{"compound": "tetragonal Zr₂Ti₂VN₅(110)", "space_group": "I4mm, No. 107", "system": "slab thickness = 6.5 Å", "method": "r2SCAN meta-GGA", "electronic density of states near the Fermi level (within about 0.2 eV) [states/eV per atom]": 0.437}
{"compound": "Pd₃Te", "system": "thin (110)-oriented layer, ≈14 Å thick, Pd → Pt substitution at the outermost Pd sites", "method": "r2SCAN meta-GGA", "remark": "doubtful: the cells may differ in a second way, such as a distortion that only some of them made, so their differences needn't come from the stated change", "electronic density of states near the Fermi level (within about 0.2 eV) [states/eV per atom]": 0.563}
{"compound": "cubic Y₂RuCo(110)", "space_group": "Fm3̄m, No. 225", "system": "slab thickness = 14.1 Å", "method": "DFT-LDA", "electronic density of states near the Fermi level (within about 0.2 eV) [states/eV per atom]": 0.955}
{"compound": "orthorhombic NbRhNi(010)", "space_group": "Amm2, No. 38", "system": "slab thickness = 3.6 Å", "method": "mBEEF", "electronic density of states near the Fermi level (within about 0.2 eV) [states/eV per atom]": 0.796}
{"compound": "La6Co2N", "space_group": "C2/m", "system": "(010) surface, 7.7 Å film", "method": "r2SCAN meta-GGA", "electronic density of states near the Fermi level (within about 0.2 eV) [states/eV per atom]": 1.122}
{"compound": "Ca3Zn", "space_group": "Pnma", "system": "(100) surface, 7.9 Å film", "method": "HSE06 hybrid DFT", "electronic density of states near the Fermi level (within about 0.2 eV) [states/eV per atom]": 0.827}
{"compound": "Y2RhAl4Ge2", "space_group": "I4/mmm", "system": "(100) surface, 6.2 Å film", "method": "HSE06 hybrid DFT", "electronic density of states near the Fermi level (within about 0.2 eV) [states/eV per atom]": 0.370}
{"compound": "tetragonal Y₃Te₂Se(100)", "space_group": "I4/mmm, No. 139", "system": "slab thickness = 8.4 Å", "method": "r2SCAN meta-GGA", "electronic density of states near the Fermi level (within about 0.2 eV) [states/eV per atom]": 0.676}
{"compound": "hexagonal Sc₃RuRh₂Ga₃(101̄0)", "space_group": "P6̄2m, No. 189", "system": "slab thickness = 18.9 Å", "method": "r2SCAN meta-GGA", "electronic density of states near the Fermi level (within about 0.2 eV) [states/eV per atom]": 0.601}
{"compound": "tetragonal YAg₂Al₂(110)", "space_group": "P4/nmm, No. 129", "system": "slab thickness = 8.5 Å", "method": "DFT-LDA", "electronic density of states near the Fermi level (within about 0.2 eV) [states/eV per atom]": 0.632}
{"compound": "monoclinic SrRuSi₂(100)", "space_group": "P2₁/m, No. 11", "system": "slab thickness = 9.0 Å", "method": "r2SCAN+rVV10", "electronic density of states near the Fermi level (within about 0.2 eV) [states/eV per atom]": 0.385}
{"compound": "orthorhombic La₂NiSb(010)", "space_group": "Pnma, No. 62", "system": "slab thickness = 4.5 Å", "method": "r2SCAN meta-GGA", "electronic density of states near the Fermi level (within about 0.2 eV) [states/eV per atom]": 1.123}